Hartree-Fock run on cadmium zinc sulfide Cd₅ZnS₆ (space group Pm) finished: theoretical max. energy gap near EF = 8.647 eV, theoretical energy gap between occupied and unoccupied states = 8.647 eV
HSE run on Cd₃ZnS₃Te (space group Cm) finished: theoretical max. energy gap near EF = 1.194 eV, theoretical energy gap between occupied and unoccupied states = 1.194 eV